First-principles data

1. Si, interstitial Re atom, defect charge -1, spin quantum number 1, point symmetry close to -43m (Td): HSE06 (remark: sensitive to the k-mesh) net unpaired spin on all rhenium atoms combined 0.60 electrons, net unpaired spin on all silicon atoms combined 1.40 electrons